Computed values

Calculations on Ca2Zr2N5 (P4/mmm, #123) with LDA (VWN) yield a calculated band gap Eg of 0.00 eV.
With HSE06 hybrid DFT, we obtain for Si2N2O (Cmc2_1, #36) (under +1.2% shear between [100] and [001]) a calculated band gap Eg of 6.62 eV.
Calculations on Rb3NbTe4 (I-43m, #217) with r2SCAN meta-GGA yield a calculated band gap Eg of 1.38 eV.
Calculations on Hf5Ta (P-62m) with HSE12s+SOC yield a calculated band gap Eg of 0.00 eV.